[DFT-r2SCAN] CdSiN2 [I-42d], at 5 GPa: lattice constant a = 4.769 Å, lattice constant c = 8.072 Å, density = 6.096 g/cm³, mean distance to the nearest neighbour = 1.866 Å, shortest distance from N to its first shell of neighbours = 1.735 Å, longest distance from N to its first shell of neighbours = 1.735 Å
[DFT-HSE06] C15 TiCo2 [Fd-3m]: lowest optical phonon at the zone centre (negative if imaginary) = -77.67 cm⁻¹